{"formula": "rock-salt LaAs (110)", "case": "film 10.9 angstroms in thickness", "xc": "PBE+D3(BJ)", "density of states within about 0.2 eV of the Fermi energy [states/eV per atom]": 0.343}
{"formula": "Ag3Sn (100)", "sg": "Pmmn, orthorhombic", "case": "film 9.5 angstroms in thickness", "xc": "DFT-PBE", "density of states within about 0.2 eV of the Fermi energy [states/eV per atom]": 0.239}
{"formula": "InAlO3", "sg": "R32", "case": "Zn substituting for In, 1 in 8", "xc": "DFT-PBE", "total magnetic moment per cell [μ_B]": 0.911, "largest local magnetic moment (spin contribution) [μ_B]": 0.079}
{"formula": "GaAl2Sb3", "case": "slab model of the (11-20) surface, thickness ≈ 9 Å, indexed as {110} in the underlying cubic cell, P substituted for the outermost Sb", "xc": "DFT-PBE", "E_vac − E_VBM [eV]": 5.03}